First-principles data

clean Ru(0001), ordered monolayer of the thiol C11H22S (R-SH → RS* + ½ H2, R = undec-10-enyl), molecular coverage 5.29 nm⁻², 1 per periodic cell / rev-vdW-DF2 (remark: this kind of calculation missed its lab check; such changes were mostly too negative) / Φ_coated − Φ_uncoated: -2.07 eV
reaction of OH⁻ with GeH(GeH₃)₂-H (a germanium cluster model) in water that breaks the Ge–H bond, direct reaction in 1 M etchant without forming an adduct, 6 extra explicit solvent waters / ωB97M-V/C-PCM//B3LYP-D4 (remark: this method missed its lab check; the change with temperature is unreliable; ωB97M-V's barriers for Ge and SiGe are far above those from measured etch rates) / log10(k_Eyring/s⁻¹) per bond at 80 °C with 1 mol/L etchant: -7.2
amorphous Si₃N₄ with 4.3 NH₂ and 4.3 NH per 100 Å² of surface, reaction N-H* + Ru(PhEt)(Et-chd) → N-Ru(Et-chd)(PhEt·H)* (Ru(PhEt)(Et-chd) = (1-ethyl-1,4-cyclohexadiene)(ethylbenzene)ruthenium) at a full inhibitor layer of acetic acid (bound by AcOH + NH2* → C2H3O2* + NH3; 4.3 per nm²), less one molecule per cell,, 1.16 nm² supercell / optB88-vdW//r2SCAN+rVV10 (remark: not checked against measurements; its edge-sharing tetrahedra may be unusually reactive; one patch of a glass that a learned potential made; the slab has a lower form) / reaction energy before product desorption, relative to the separated reactants: 0.60 eV
CHCH₂CH₂C(ads) → CCH₂CH₂C(ads) + H(ads) on the Ir(111) surface / r2SCAN+rVV10//rev-vdW-DF2 (remark: not checked against measurements) / energy of reaction with all species adsorbed separately: -0.70 eV